Computed values

According to r2SCAN with HSE06 band edges, Sn on Bi's site in Aurivillius-phase SrBi2Ta2O9 (space group Cmc21) (in the growth that favours it most) has a formation energy (EF = Eg/2) of 1.04 eV.
According to r2SCAN meta-GGA, the (010) face of Ba₅SrO₆ (barium strontium oxide) (space group #12) (outermost layer Ba₂O₂, subsurface BaSrO₂, from the bulk band edges) has an electron affinity χ of 0.33 eV.
At the r2SCAN+rVV10 level, TiSe3 (space group P21/m) shows a formation energy relative to the convex hull of 11 meV/atom, a cohesive energy Ec of 4.22 eV/atom and a crystallographic density Dx of 5.44 g cm⁻³.
At the r2SCAN+U level, the (100) face of Tl₄SrMn₃F₁₂ (thallium strontium manganese fluoride) (space group #229) (outermost layer SrMn₃F₈, subsurface F, from the bulk band edges) shows an E_vac − E_VBM of 4.39 eV.
According to r2SCAN+rVV10 with HSE06 band edges, the bismuth vacancy in BiSb₃Se₆ (space group #11) (in the growth limit that most favours this defect) (remark: further charges may be stable) has a formation energy (EF = Eg/2) of -0.07 eV.
According to r2SCAN meta-GGA, a complex of a substitutional indium impurity and a lattice vacancy in Si (silicon) has a lowest energy found at a separation of 3.85 Å relative to the nearest-neighbor pair (charge state -1) of 1.23 eV, a lowest energy found at a separation of 4.52 Å relative to the nearest-neighbor pair (charge state -1) of 1.97 eV and a lowest energy found at a separation of 5.45 Å relative to the nearest-neighbor pair (charge state -1) of 1.98 eV.
At the r2SCAN meta-GGA level, the (110) face of Ir₃Ge (iridium germanide) (space group #140) (outermost layer Ir₂Ge₂, subsurface Ir) shows a WF of 4.71 eV.
At the HSE06 hybrid DFT level, the (100) surface of KVO3 (space group Pbcm) (ending in K over O, from the bulk band edges) shows an E_vac − E_VBM of 6.13 eV.
According to r2SCAN meta-GGA, the (001) face of FeCo₆Al₅ intermetallic (space group #65) (outermost layer a half layer of Al, subsurface 3 Co) has a m_loc of the uppermost Fe sites of 2.98 Bohr magnetons.
According to r2SCAN meta-GGA, a complex of a germanium substitutional on silicon and a titanium substitutional on silicon in β-silicon nitride has a metastable (-1/-2) level relative to the valence band maximum of 4.54 eV.
According to HSE06 hybrid DFT, the silicon vacancy in InSiO₃ (space group #162) (remark: further charges may be stable) has a (-2/-3) level relative to the valence band maximum of 1.98 eV, a (-2/-3) level's depth below the conduction band minimum of 2.37 eV, a (-3/-4) level relative to the valence band maximum of 2.25 eV and a (-3/-4) level's depth below the conduction band minimum of 2.10 eV.
According to r2SCAN with HSE06 band edges, a substitutional nitrogen impurity in 4H-germanium (Wyckoff position 4f (1/3, 2/3, 0.16), most favorable growth conditions for the defect) has a formation energy (EF = Eg/2) of 3.35 eV.
At the HSE06 hybrid DFT level, the (111) face of SrCu₂O₃ (strontium copper oxide) (space group #65) (outermost layer O, subsurface Cu, from the bulk band edges) shows an E_vac − E_VBM of 5.24 eV.
According to HSE06 hybrid DFT, a complex of a magnesium substitutional on aluminum and the hydrogen interstitial in rhombohedral lanthanum aluminate has an E_bind (Mg_Al (q = +1) + Hᵢ (q = +1) ⇌ (Mg_Al-Hᵢ) (q = +2), > 0 is attractive) of 0.18 eV, an E_bind (Mg_Al (q = 0) + Hᵢ (q = +1) ⇌ (Mg_Al-Hᵢ) (q = +1), > 0 is attractive) of 0.31 eV, an E_bind (Mg_Al (q = -1) + Hᵢ (q = +1) ⇌ (Mg_Al-Hᵢ) (q = 0), > 0 is attractive) of 0.40 eV and an E_bind (Mg_Al (q = -1) + Hᵢ (q = -1) ⇌ (Mg_Al-Hᵢ) (q = -2), > 0 is attractive) of 0.09 eV.
At the r2SCAN meta-GGA level, the BeMgSi₂P₄(101) surface (space group #82) (outermost layer a half layer of Mg, subsurface P and Si, from the bulk band edges) shows an E_vac − E_VBM of 5.47 eV.
According to r2SCAN meta-GGA, the (011) face of CaAu₂ intermetallic (space group #74) (outermost layer CaAu, subsurface Au) has a directionally averaged tensile surface stress of 0.1 N/m.